## Ag2 O4 Si1 Zn1 (I-4)
r2SCAN + spin-orbit coupling results
remark: The undoped crystal's own electrons and holes change the coefficient by 10 μV/K or more up to 10¹⁸ per cm³ at 600 K and up to 10¹⁹ at 900 K, and the second set's often at heavier doping and lower temperature too. Those values, of which some even have their sign reversed, hang on the gap, and on giving electrons and holes the same relaxation time. r2SCAN usually makes a gap too narrow. HSE06 gives these bands a gap of 2.06 eV
intrinsic σ/τ along the a axis at 600 K: 0.0041 ×10¹⁸ per Ω m s
intrinsic σ/τ along the a axis at 900 K: 0.11 ×10¹⁸ per Ω m s
intrinsic electrical conductivity in the c direction divided by the relaxation time at 600 K: 0.0035 ×10¹⁸ per Ω m s
intrinsic electrical conductivity in the c direction divided by the relaxation time at 900 K: 0.097 ×10¹⁸ per Ω m s

## pyrochlore Sm2Tc2O7
DFT-r2SCAN results
remark: 4f levels left out
E_hull: 0.0 meV/atom
mass per unit volume: 7.28 g/cm³
total mag. moment w/o 4f contribution: 0.00 μB per formula unit

## NiVO4 (C2/m)
r2SCAN+U results
rms vibrational amplitude of nickel along a single axis at T = 0 K: 0.036 Å
rms vibrational amplitude of vanadium along a single axis at T = 0 K: 0.037 Å
rms vibrational amplitude of oxygen along a single axis at T = 0 K: 0.058 Å

## ordered Mg0.25Hg0.5Cd0.25Se (I-42m)
r2SCAN + spin-orbit coupling results
remark: The undoped crystal's own electrons and holes change the coefficient by 10 μV/K or more up to 10¹⁸ per cm³ at 600 K and up to 10¹⁹ at 900 K, and the second set's often at heavier doping and lower temperature too. Those values, of which some even have their sign reversed, hang on the gap, and on giving electrons and holes the same relaxation time. r2SCAN usually makes a gap too narrow. HSE06 gives these bands a gap of 1.03 eV
S (undoped, τ ∝ 1/DOS, 600 K): -469 uV/K
S (undoped, τ ∝ 1/DOS, 900 K): -300 uV/K

## Ca1 La2 Te4 (I-42d)
r2SCAN+rVV10 results
averaged Ca self-IFC: 46 N/m
averaged La self-IFC: 87 N/m
averaged Te self-IFC: 76 N/m

## MgCdGe2As4 (I-4)
r2SCAN+rVV10 results
specific heat cv at 298 K: 0.319 kJ/(kg K)

## Cu1 O6 Sr1 Te2 (C2/c), absolute temperature 300 K
DFT-r2SCAN results
grain-interior phonon thermal conductivity parallel to a at 100 nm grain size: 1.4 W/m-K
lattice thermal conductivity along the b axis within a single 100 nm grain: 2.6 W/m-K
grain-interior phonon thermal conductivity parallel to c at 100 nm grain size: 1.8 W/m-K

## ZrS2 (P21/m), at 600 K
DFT-r2SCAN results
κph ∥ a: 3.1 W/m-K
phonon thermal conductivity along b: 5.1 W/m-K
lattice thermal conductivity along [001]: 5.4 W/m-K